Calculated properties

When the CCCC* → 2 C2* step on a slab of RuSi(110) (CsCl prototype) terminated by Ru/Si is calculated with RPBE//rev-vdW-DF2 (remark: the surface itself rearranges), the activation energy from the adsorbed reactant is 1.10 eV.
We ran PBEsol on r2SCAN+rVV10 geometries on perovskite-type BaZrO3 (P-1 film in (111) orientation, strained -2% along both in-plane directions, a ≤ b ≤ c in the pseudocubic basis) (remark: this method missed its lab check; its symmetry isn't settled) and found that its electronic contribution to the permittivity along a is 4.94, its high-frequency dielectric constant along b is 4.96 and its cc component of the high-frequency dielectric tensor ε∞ is 4.96.
We ran ωB97M-V//ωB97X-D3(BJ) on the reaction FeOF(g) + e⁻ → FeO⁻(g) + F(g) (remark: not checked against measurements; unsure, as CCSD(T) disagrees; a ground state's spin is unsure; spin-contaminated) and found that its Eth (thermochemical, 0 K) is 3.33 eV.
When a Ga atom (bonded to 5 O; 3.33 Å from the defect) at an O vacancy holding two H (charge +2; as one H on metal and a hydroxyl; the missing O was bonded to 1 In, 1 Ga and 1 Zn; nearest metals Zn at 1.9 Å, Ga at 2.0 Å, In at 2.5 Å, Ga at 2.7 Å and Ga at 3.1 Å) in a-InGaZnO4 is calculated with r2SCAN meta-GGA (remark: such values missed their lab check; a learned potential made the glass), the ⁷¹Ga quadrupolar coupling constant C_Q is -11.5 MHz and the electric-field-gradient (EFG) asymmetry η is 0.53.
We ran r2SCAN+rVV10 on acetic acid adsorbed on amorphous Si3N4 with 4.3 NH2 and 4.3 NH per nm² (coverage 0.86 per nm², intact) (remark: one small patch, and a learned potential made the glass; the surface is metastable, as it has a lower form) and found that its surface deformation energy is 0.19 eV, its molecular deformation energy on adsorption is 0.41 eV, its interaction energy of the deformed adsorbate and surface is -1.62 eV and its Ec^nl contribution to E_ads is -0.30 eV.
When the Al_Hf–V_O complex at the head-to-tail 90° (011) domain wall in orthorhombic Pca21 HfO2 (a twin that exchanges b and c, by the operation (a,c,b), charge +1, defect at (0, 0, 0) and (0.25, -0.25, -0.25) of the non-polar parent's cell, 3-fold O site, one defect per 74 Å² of wall) is calculated with HSE06 on r2SCAN+rVV10 geometries (remark: not checked against measurements; the periodic cell distorts the wall's potential step; the wall slides freely from some places; uncorrected for its images' field, which can attract the wall), the binding energy between defect and domain wall, Eb > 0 for attraction is 0.862 eV.
We ran r2SCAN meta-GGA on wurtzite ZnO with Al on 8.33% of the cation sites and compensating vacancies on 4.17% of the cation sites (stress-free, one quasi-random Zn42Al4O48 cell) (remark: the same calculation in r2SCAN+rVV10 missed its lab check) and found that its optical dielectric constant normal to the c-axis is 4.00 and its out-of-plane optical dielectric constant (parallel to c) is 4.07.
We ran optB86b-vdW on r2SCAN geometries on Au diffusing by the vacancy mechanism in WSi2 (I4/mmm) (occupying the W lattice site, associated with a missing W atom) (remark: the same calculation in r2SCAN missed its lab check; may not be converged with the cell's size; an upper bound) and found that its Q at fixed vacancy concentration is 6.03 eV.
When pseudomorphic Zn on Ir(110) (2 monolayers) is calculated with r2SCAN+rVV10, the vacuum level relative to the Fermi level is 4.79 eV, the d_min between first-ML atoms and substrate Ir is 2.68 angstrom, the Bader charge q per atom, first atomic layer is 0.34 e and the abs(ms) per atom in the topmost layer, Hirshfeld partitioning is 0.00 μ_B.
We ran ωB97M-V//ωB97X-D3(BJ) on the gas-phase dissociation Zr(NH2)2(NMe2)2⁺ → Zr(NH2)2(NMe2) + NMe2⁺ (remark: not checked against measurements; a ground state's spin is unsure; the ion is taken intact, though it has a lower isomer) and found that its fragmentation energy at 0 K is 5.58 eV.
We ran PBEsol + Boltzmann transport on TiAl3-type TaNi3 (remark: the same calculation in r2SCAN missed its lab check) and found that its electron mean free path in the a direction at 295 K, as the ρλ product over the electron-phonon resistivity is 14.7 nm, its phonon-limited electron mean free path at 295 K along the c axis, calculated as ρλ divided by the phonon-limited resistivity is 12.9 nm, its λe along a (current-weighted, T = 295 K) is 15.2 nm and its λe along c (current-weighted, T = 295 K) is 14.3 nm.
When an extra Al atom in amorphous Ga2O3 (charge +1, mean over cells) is calculated with RPA on r2SCAN's orbitals (remark: not checked against measurements; a learned potential made the glass; charge or spin leaves the guest in some cells; a lower path may be missing; from 1 of 2 cells), the change from r2SCAN in the barrier to migrate 10 Å from the lowest site is 0.17 eV.
We ran r2SCAN meta-GGA on a Ga atom (bonded to 5 O; 3.52 Å from the defect) at interstitial H (charge +1; as a hydroxyl; nearest metals Ga at 2.5 Å, Ga at 2.5 Å, In at 2.6 Å, Ga at 2.9 Å and Ga at 3.3 Å) in a-In–Ga–Zn–O with cation ratio In:Ga:Zn = 1:2:1 (remark: not checked against measurements; a learned potential made the glass; without the cell's charged background, about 0.2 eV higher per unit of positive charge; with the core hole its sign may differ) and found that its Ga 1s BE shift (initial state only) vs. mean Ga BE of the defect-free film is -0.10 eV and its defect-induced initial-state shift in the Ga 1s binding energy of the same atom is 0.17 eV.
When a Hf atom (bonded to 3 N and 5 C, and to 2 O of the surface) of intact adsorbed HfCp(NMe2)3 on O(2×1)/Mo(110) with threefold-hollow adsorption at θ_O = 0.5 (adsorbed at an areal density of 0.89/nm²) is calculated with r2SCAN ΔSCF on r2SCAN+rVV10 geometries (remark: its lab check passed, but had no case like this; its calibration, in a metal, may not carry over; at best metastable, as a reacted form is lower; less sure for a transition metal in a compound), the Hf 4f7/2 core-electron binding energy (CEBE) from EF on a scale anchored to one measured line is 16.37 eV.
We ran r2SCAN+rVV10 on Pca2₁ Hf0.5Zr0.5O2 with 12.5% La on cation sites, compensated by vacancies on 3.12% of O sites ((001) film, +2% epitaxial strain, one Hf14Zr14La4O62 SQS supercell) (remark: the polar phase is strongly distorted) and found that its Born effective charge Z* of La (average) is 4.24 e, its Born effective charge Z* of Hf (average) is 5.23 e, its Born effective charge Z* of Zr (average) is 5.24 e and its Born effective charge Z* of O (average) is -2.64 e.
We ran r2SCAN + T-matrix and Boltzmann transport on Y at the C position in 4H-SiC (4H, C(k) site, charge state +2, 1 unpaired electron, off-center Y, free-carrier scattering neglected, defect concentration 1×10²⁰ cm⁻³, directionally averaged) (remark: this method missed its lab check on dopants that give free carriers; leaves out scattering by the defect's spin or reorientation) and found that its lattice thermal conductivity at room temperature with defect scattering from the mass difference only is 179 W/mK.
When the reaction O-H* + Ru(EtCp)2 → O-Ru(EtCp)* + EtCpH (Ru(EtCp)2 = bis(ethylcyclopentadienyl)ruthenium) at a full inhibitor layer of acetylacetone (enol) (bound by Hacac → C5H7O2* + H*; 0.7 per nm²) on OH-terminated amorphous SiO2 (4.1 OH nm⁻²) (1.45 nm² surface unit cell) is calculated with ωB97M-V//r2SCAN+rVV10 (remark: not checked against measurements; one patch of a glass that a learned potential made; the slab has a lower form), the ETS relative to the separated reactants is 1.15 eV, the activation barrier relative to the adsorbed state is 2.27 eV, the energy of the adsorbed products relative to the separated reactants is -0.06 eV and the reaction energy from the separated reactants to the separated products is 1.95 eV.
When bis(ethylcyclopentadienyl)ruthenium adsorbed on a full inhibitor layer of diethyl sulfide (bound by Et2S → C2H5S* + C2H5*; 2.5 per nm²) on bare Ru(0001) surface (1.57 nm² surface unit cell) is calculated with transition-state theory on optB88-vdW//r2SCAN+rVV10 (remark: not checked against measurements; with estimated vibrations), the activation energy of non-dissociative desorption at 250 °C (Arrhenius) is 0.91 eV, the log10 of the rate coefficient for molecular desorption in s⁻¹ at 150 °C is 7.4, the log10 of the rate coefficient for molecular desorption in s⁻¹ at 250 °C is 9.5 and the log10 of the rate coefficient for molecular desorption in s⁻¹ at 350 °C is 10.9.
We ran r2SCAN-D4/SMD//B3LYP-D4 with no outer waters on the aqueous conversion of [Ti(H2O)6]³⁺ (octahedral, doublet) to [Ti(H2O)7]³⁺ (capped trigonal prismatic, doublet) (balanced by liquid water) (remark: not checked against measurements) and found that its standard free energy change ΔG° at 25 °C is 16.5 kJ/mol.
When substitutional Te on the W site in freestanding 2H-WTe2 monolayer is calculated with HSE06 hybrid DFT, the most stable charge state for EF at midgap is 0.00 e, the q_max (stable charge states) is 1 e and the minimum stable charge state is -1 e.
We ran DFT (PBEsol) on tetragonal (P42/nmc) Hf0.5Zr0.5O2 (clamped to the polar phase's (001) plane at -2% biaxial strain, in its own lowest orientation, one quasi-random Hf16Zr16O64 cell) (remark: not checked against measurements) and found that its shortest lattice parameter of the pseudocubic cell is 4.934 angstrom, its pseudocubic lattice parameter bpc, with apc ≤ bpc ≤ cpc is 5.137 angstrom and its maximum pseudocubic lattice parameter is 5.192 angstrom.
When the reaction Mo(NMe2)4 → C8H23MoN4* + H* (by C-H scission, on the surface's metal atoms; Mo(NMe2)4 = tetrakis(dimethylamido)molybdenum) at a full inhibitor layer of bis(dimethylamino)dimethylsilane (bound by SiMe2(NMe2)2 → SiC4H12N* + C2H6N*; 1.1 per nm²) on bare TiN(100) (1.78 nm² cell, gas at 10 Pa) is calculated with transition-state theory on optB88-vdW//r2SCAN+rVV10 (remark: not checked against measurements; its electronic state is in doubt; other bonds change too; with estimated vibrations), the log10 kr (reverse reaction, kr in s⁻¹) at 250 °C is 3.5.
We ran rev-vdW-DF2 on the reaction Al(CH3CH(CH2)CH3)2* + TiCpCl3* → Al(CH3CH(CH2)CH3)2Cl* + TiCpCl2* on Al-terminated Al3Ti(110) (remark: this method puts whole depositions too far uphill) and found that its reaction energy E_rxn, non-interacting separate adsorbates is -0.96 eV.
We ran r2SCAN+rVV10 on a ferroelectric Pca2_1 HfO2(001) film sandwiched between Ta(110) electrodes under short-circuit conditions (ferroelectric thickness 8 cation layers, mismatch strain applied to the bcc Ta metal, abrupt junctions, one domain, P referred to centrosymmetric cubic fluorite) (remark: the same calculation in HSE06 missed its lab check) and found that its electron barrier Φe at the interface with negative bound polarization charge is 1.43 eV, its n-type SBH (polarization into the interface) is 1.91 eV, its hole Schottky barrier height with polarization pointing away from the interface is 3.58 eV and its hole Schottky barrier height with polarization pointing toward the interface is 3.10 eV.